DFT results

AgAu$_3$Pd$_4$ [C2/m], under biaxial strain of +3% in the (100) plane, other dimensions fixed by EAM (force field) -> strain energy per atom 28.68 meV per atom, average of the two in-plane principal stresses (tension taken as positive) 8.869 GPa
GeO$_6$SiTi [P2], (001) in-plane biaxial strain of -2% by r2SCAN -> strain energy per atom 5.956 meV per atom, average of the two in-plane principal stresses (tension taken as positive) -2.725 GPa